Computed values

| formula | case | functional | remark | energy of the conduction valley at Γ relative to the band edge (undoped host) [eV] | change on doping in the energy of the conduction valley at Γ relative to the band edge [eV] | energy of the conduction valley at 0.81 of the way from Γ to X relative to the band edge (undoped host) [eV] | change on doping in the energy of the conduction valley at 0.81 of the way from Γ to X relative to the band edge [eV] |
|---|---|---|---|---|---|---|---|
| diamond-structure Ge (Fd-3m) in which As replaces 0.463% of the atoms (N_As = 2.0×10²⁰ cm⁻³) | periodic dopants in the neutral charge state, undoped r2SCAN lattice vectors, spin-orbit effects omitted, bottom of the conduction band taken at L | r²SCAN | not checked against measurements | -0.062 | -0.033 | 0.346 | 0.003 |
| diamond-structure Ge (Fd-3m) in which Al replaces 1.85% of the atoms (N_Al = 8.1×10²⁰ cm⁻³) | periodic dopants in the neutral charge state, undoped r2SCAN lattice vectors, spin-orbit effects omitted, bottom of the conduction band taken at L | HSE06 on r2SCAN geometries | not checked against measurements | -0.035 | 0.022 | 0.318 | -0.023 |